Simulation summary

## Ba3Sc2HfO9 [P-3m1]
r²SCAN results
Fermi-level density of states g(E_F) in the presence of SOC: 0.49 per eV per atom